DFT results

Calculations on sulfur at the Σ11 [1-10](113) symmetrical tilt grain boundary in body-centered cubic molybdenum (interstitial solute, 1.01×10¹⁴ atoms/cm²) with r2SCAN + Landauer transport (remark: this method missed its lab check on pure metals' clean boundaries; may not be converged) yield a specific resistance added to the clean boundary's of -0.010 fΩ m², a specific resistance of 0.848 fΩ m², a mean electron reflection probability of 50.9 % and a Landauer conductance per area of 0.5996 ×10¹⁵ S/m².

With LAK + Landauer transport, we obtain for the Σ7(321)[-111] symmetric tilt GB of CsCl-type RuAl with Ni replacing Ru (segregant areal density 3.0 nm^-2) (remark: the same calculation in r2SCAN missed its lab check on pure metals' clean boundaries; may not be converged) a specific resistance added to the clean boundary's of -0.24 fΩ m², a specific resistance of 0.936 fΩ m², a mean electron reflection probability of 56.1 % and a Landauer conductance per area of 0.5988 ×10¹⁵ S/m².

Calculations on N at the Σ3 (110) twist grain boundary in bcc W (interstitial, 1.17 solute atoms per nm²) with PBEsol + Landauer transport (remark: the same calculation in r2SCAN missed its lab check on pure metals' clean boundaries; the functionals differ widely on the added resistance; may not be converged) yield a specific resistance added to the clean boundary's of -0.050 fΩ m², a specific resistance of 1.30 fΩ m², a mean electron reflection probability of 53.5 % and a Landauer conductance per area of 0.4112 ×10¹⁵ S/m².

With PBEsol + Landauer transport, we obtain for Σ5 (310)[001] symmetric tilt grain boundary of Cu3Au-type Al3Sc with substitutional Ru on Al sites (segregant areal density 0.95 nm^-2) (remark: the same calculation in r2SCAN missed its lab check on pure metals' clean boundaries; may not be converged) a specific resistance added to the clean boundary's of 0.040 fΩ m², a specific resistance of 1.80 fΩ m², a mean electron reflection probability of 51.1 % and a Landauer conductance per area of 0.2839 ×10¹⁵ S/m².